DFT results

At the PBE0 level, In5P4As in Imm2 shows a calculated smallest direct gap of 1.518 eV.
At the PET-OMAD-S (machine-learned potential) level, Ta2NbW3 in Cmmm (+2% biaxial strain in the (001) plane) shows a V/N of 16.8 Å³/atom.